Bis(N,N'-diisopropylacetamidinato)manganese adsorbed on amorphous SiO2 with 4.1 OH/nm² (supercell area of 1.45 nm²) was studied in r2SCAN+rVV10 (remark: one patch of a glass that a learned potential made; the slab has a lower form), where its nearest-neighbor distance from the molecule's Mn to surface O equals 2.21 Å, its nearest-neighbor distance from the molecule's N to surface H equals 1.55 Å, its adsorption-induced elongation of the molecule's longest-stretched Mn-N bond equals 10 % and its Q_Bader(adsorbate) equals 0.22 e.